Simulation summary

Formula, Symmetry, System, Functional, Remark, Result
Ba1 Mg1 O6 Sn1 W1, "R3m, #160", -, "the Bethe-Salpeter equation (on r2SCAN's bands, from G0W0's gap)", -, computed first bright exciton energy (based on the G0W0 gap) 3.51 eV
Ga1 O6 Ta1 Ti1, "P4₂nm, #102", -, HSE06 hybrid DFT, -, computed energy gap 3.56 eV
As2 Ba2 Ca1 F4 Zn2, "I4/mmm, #139", wavelength: 193, HSE06 hybrid DFT, -, "n(193 nm, HSE06) 1.06; birefringence at 193 nm from the HSE06 band structure 0.139"
CaDy3Ni6P6O2, Pmma, -, r2SCAN meta-GGA, -, ΔEf -1.51 eV per atom
CdAl3Sb4, I-42m, -, r2SCAN meta-GGA, -, net magnetization 0.00 μB/atom
Hf1 O1 Zr1, "P2₁/c, #14", (102̄) slab, r2SCAN meta-GGA, -, E_surf 1.91 J m-2
Li2 Mg1 S2, "P3̄m1, #164", "temperature: 300, grain: 20", r2SCAN meta-GGA, -, c-axis lattice thermal conductivity at 300 K from the Boltzmann transport equation with r2SCAN 6.40 W/m-K
F6 Ge1 Mg1, "R3̄, #148", -, DD-r2SCANH with spin-orbit coupling, -, minimum direct energy gap less the fundamental gap with the dielectric-dependent hybrid DD-r²SCANH 0.00 eV
Hg2 Pt1 Se4 Sn1, "I4̄, #82", -, r2SCAN+rVV10, -, V/N 27.9 Å³ per atom
Pt1 Si2, "Pa3̄, #205", -, r2SCAN meta-GGA, -, "root mean square Fermi velocity 5.96 10⁵ m/s; ωp (E ∥ a) 5.21 eV; ħω_p,b 5.21 eV; plasma energy along the c direction 5.21 eV"
Ta4Si2C5, R-3m, -, DFT (PBEsol), -, computed energy gap 0.00 eV
Al1 Sc2 Si2, "P4/mbm, #127", (210) slab, DFT (PBEsol), -, WF 4.35 eV
B6 Ge1 Li1, "Cmce, #64", -, "r2SCAN with the gap of HSE06, with independent particles", -, largest principal refractive index in the long-wavelength limit 2.79; single-oscillator energy E0 6.3 eV
alpha-SnSe, Pnma, -, "derived from AMSET without the carriers' screening of phonons (r2SCAN's bands fitted to HSE06's, with spin-orbit coupling), and from the phonons' Boltzmann equation (r2SCAN+rVV10)", -, n-type zT_max at 600 K with κ_lat extrapolated from 300 K 0.69
O3 Ra1 Tl1, "Pm3̄m, #221", -, r2SCAN meta-GGA, -, V/N 16.3 Å³ per atom
Al1 Ge1 Ni1, "F4̄3m, #216", "(110) slab, spin polarisation off", r2SCAN meta-GGA, -, E_surf 1.54 J m-2
Cl6 Cs1 Sn2, "Fm3̄m, #225", -, r2SCAN+rVV10, -, "ωp (E ∥ a) 2.83 eV; ħω_p,b 2.83 eV; plasma energy along the c direction 2.83 eV; ħω_p (largest principal component) 2.83 eV"
Ge1 Pb1 Sn1 Te3, "Cm, #8", -, HSE06 hybrid DFT, -, computed direct band gap 0.76 eV
B4 Co6 Cu1 Ni1, "Pm, #6", "double counting: fixed, bands: r2scan, kelvin: 600", "r2SCAN+DMFT at 600 K with a fixed double counting, paramagnetic, with an assumed rate for phonons", with mostly assumed scattering, ρ(T = 600 K) calculated within DMFT 81 μΩ·cm
Br3 Sc1, "R3̄c, #167", -, r2SCAN+rVV10, -, incompressibility 30 GPa
ordered Zr₀.₂₅Ti₀.₇₅O₂, "P2/c, #13", -, HSE06 hybrid DFT, -, computed direct band gap 4.09 eV; computed band gap in the presence of spin-orbit coupling 4.04 eV; crystal density 4.18 g/cc; formation energy with respect to competing phases 25 meV per atom
Ge1 Pt1 Zr1, "Pnma, #62", -, r2SCAN meta-GGA, -, crystal density 11.60 g/cc; E_coh per atom 6.15 eV per atom; density of states at the Fermi level 0.067 per eV per atom
TiO₂-II, "Pbcn, #60", "temperature: 300, bands: hse06, carriers: holes, doping: 19", phonons at Γ and the response to a field (r2SCAN), -, AMSET input static dielectric constant ε0 64.8; effective PO phonon energy ħω_PO 91 meV
As2 S4 Tm5, "P2/m, #10", -, r2SCAN meta-GGA, -, shear elastic modulus 52 GPa; Young's modulus (Y) 126 GPa
As2 Co2 Ni3, "Ibam, #72", -, r2SCAN meta-GGA, -, V/N 11.6 Å³ per atom
Ta1 Te4 Tl3, "I4̄3m, #217", -, "an independent-particle absorption spectrum (r2SCAN+rVV10, shifted to HSE06's gap)", "by direct transitions alone, 0.24 eV above the indirect gap", photon energy at α = 1 × 10⁴ cm⁻¹ 2.19 eV
Cu1 S2 Zn1, "R3m, #160", compare: mixture, DFT (PBEsol), -, V_PBEsol 17.96 Å³ per atom; energy of formation ΔEf (GGA-PBEsol) -0.486 eV per atom
ordered Cd₀.₇₅Zn₀.₂₅S, "I4̄2m, #121", -, G0W0 with spin-orbit coupling, -, computed energy gap 2.55 eV
orthorhombic ZnSnN₂, "Pna2₁, #33", -, r2SCAN+rVV10, -, ΔEf -0.15 eV per atom
Bi7 Te1, "R3̄m, #166", -, r2SCAN+rVV10, -, V/N 35.1 Å³ per atom
Al1 Be2 O6 V1, "P1̄, #2", "temperature: 300, grain: 20, mass of: Be, mass: 24.3", "Boltzmann equation in the hybrid HSE06, with Be's mass set to 24.3", -, mean LTC at 300 K and 20 nm grain size from BTE calculations with the HSE06 hybrid functional after changing one element's atomic mass 4.56 W/m-K
Ba4 Ge2 N5 Na1 O1, "P1̄, #2", -, r2SCAN meta-GGA, -, shear elastic modulus 22 GPa; Young's modulus (Y) 60 GPa